Computed values

wurtzite GaN (P63mc, No. 186), sulfur dopant on a nitrogen site paired with a manganese dopant on a gallium site, spin state with total moment 3 μB for defect charge +2 and 4 μB for defect charge +1 by DD-r²SCAN + one-dimensional multiphonon theory with HSE06 coupling (remark: the pair isn't bound at some charges; such values missed their lab check badly, and real capture can be far faster) → hole-capture cross section of the +1 charge state at 300 K, direct multiphonon process 3.3e-17 cm²
β-N4Si3 (P63/m, No. 176), carbon dopant on a silicon site paired with an aluminum dopant on a silicon site, spin state with total moment 1 μB for defect charge -2 and 0 μB for defect charge -3 by HSE06 + one-dimensional multiphonon theory (remark: the pair isn't bound at some charges; the repulsion is overstated; such values missed their lab check badly, and real capture can be far faster) → σ_n(T = 300 K) for direct multiphonon capture of an electron at a defect of charge -2 1.2e-20 cm², σ_n(T = 150 K) for direct multiphonon capture of an electron at a defect of charge -2 1.6e-22 cm², σ_n(T = 450 K) for direct multiphonon capture of an electron at a defect of charge -2 1.1e-19 cm², electron capture coefficient C_n at 300 K by direct multiphonon capture, initial charge state -2 1.7e-13 cm³/s, apparent activation energy for thermally activated electron capture, from σ_n(T) near 300 K, capture at charge -2 0.15 eV